Computed values

PET-MAD-S 1.6 (machine-learned potential) predicts that CuAg2Pt3 (#164) has an average volume per atom of 15.3 A^3/atom.

DFT-HSE06 predicts that CuPdAsS (#129) has an E_form of -0.09 eV atom⁻¹.

DFT-PBEsol gives CaSnSeO6 (P312) a harmonic mean of the directional hole effective masses of 3.761 m0, a Voigt–Reuss–Hill shear modulus of 53.28 GPa, a Young's modulus E in the Hill approximation of 137.2 GPa, an elastic constant C11 of 249.1 GPa and an elastic constant C12 of 119.0 GPa.

DFT-r2SCAN predicts that ZnPbCdMgSe4 (#82) (uniaxial [110] strain of +1%) has a calculated band gap of 1.60 eV.

DFT-r2SCAN predicts that Al2B2PAs3 (#8) has a harmonic mean of the directional hole effective masses of 0.297 m0 and a highest Gamma-point phonon wavenumber of the calculated cell of 637.4 cm-1.

BEEF-vdW predicts that Al3GaN3P (#156) has an average volume per atom of 13.9 A^3/atom.

vdW-DF-cx gives PdPtHf2 (#65) a calculated band gap of 0.00 eV.

DFT-r2SCAN predicts that PdRhAs (#129) has an E_form of -0.50 eV atom⁻¹.

MACE-MPA-0 (machine-learned potential) gives MnMoCr2 (#166) a Voigt–Reuss–Hill shear modulus of 102.8 GPa, a Young's modulus E in the Hill approximation of 267.2 GPa, a highest Gamma-point phonon wavenumber of the calculated cell of 266.9 cm-1, a Poisson's ratio from the Hill-averaged bulk and shear moduli of 0.299, a longitudinal sound velocity v_l (polycrystalline) of 6.646 km/s and a transverse sound velocity v_t of the polycrystalline aggregate of 3.559 km/s.

DFT-PBEsol predicts that SnKS3 (#2) has an electron band mass of 0.64 m0.

rMS-RPBEl gives BaGeAs2O8 (#12) (under biaxial strain of -3% in the (001) plane) an average volume per atom of 14.2 A^3/atom.

DFT-PBEsol predicts that AuGeAs2 (#12) (+1.5% biaxial (010) strain at constant perpendicular cell length) has a wavenumber of the lowest-lying optical phonon at the Brillouin zone centre (negative if imaginary) of 36.84 cm-1.

rev-vdW-DF2 gives Al4Pt (#166) a density of states N(E) averaged over approximately E_F ± 0.2 eV of 0.385 states/eV per atom.

HISS gives β-cobalt aluminide (sheared by +2.4% between the [110] and [001] axes) a wavenumber of the lowest-lying optical phonon at the Brillouin zone centre (negative if imaginary) of 334.8 cm-1.

DFT-HSE06 predicts that CuTa (#129) (remark: doubtful: the cell is unstable against strain in DFT) has an elastic constant C11 of 55.62 GPa, an elastic constant C12 of 309.6 GPa, an elastic constant C13 of 148.7 GPa, an elastic constant C33 of 266.9 GPa and an elastic constant C44 of 69.67 GPa.

DFT-HSE06 predicts that ordered Si0.375Ge0.625 (#160) (remark: doubtful: it includes the strain energy of another functional's geometry) has an E_form of 0.02 eV atom⁻¹.

DFT-PBEsol predicts that Ruddlesden-Popper ZrBa2O4 (uniaxial [100] strain of +1%) has a strain energy E_s of 0.919 meV atom⁻¹ and a uniaxial normal stress (compression negative) of 1.941 GPa.

DFT-PBEsol predicts that ordered ZnSiSb0.5As1.5 (#5) (remark: doubtful) has an ε_s of 15.9.

rigid-ion Morse (force field) predicts that MgBa3O4 (#221) has an average volume per atom of 18.9 A^3/atom.

DFT-r2SCAN predicts that Pb2Zr (#63) (remark: without LO-TO splitting) has an ω_max(Γ) of 154 cm-1.

BEEF-vdW gives Mg6Ga3Si2Ge (C2) (-1.6% biaxial strain in the (001) plane) a density of states N(E) averaged over approximately E_F ± 0.4 eV of 0.218 states/eV per atom, a strain energy E_s of 4.201 meV atom⁻¹ and a direction-averaged in-plane stress σ_ip (positive for tension) of -2.163 GPa.

DFT-r2SCAN gives Pd3TeS3Se2 (#8) (remark: doubtful: the average over energy may be far from the value at the Fermi level itself, and can even change the other way) a density of states N(E) averaged over approximately E_F ± 0.2 eV of 0.371 states/eV per atom.

DFT-r2SCAN gives MgSnN2 (magnesium tin nitride) (#141) (remark: doubtful) an E_form of -0.41 eV atom⁻¹.

DFT-r2SCAN predicts that Ga2MgTe2Se2 (#5) has an E_form of -0.76 eV atom⁻¹.